Simulation summary

Crystal; Symmetry; expt.; Method; D_calc [g/cm³]; Average nearest-neighbour interatomic distance [Å]; Lattice parameter a [Å]; c [Å]; Minimum distance from Np to any other atom [Å]
Np; No. 129; density = 19.36 g/cm³ (β, tetragonal, phase stable 553-850 K), a = 4.9, c = 3.39 Å (β (Ad), form stable at 278-540 C); GGA-PBEsol; 22.26; 2.525; 4.558; 3.405; 2.525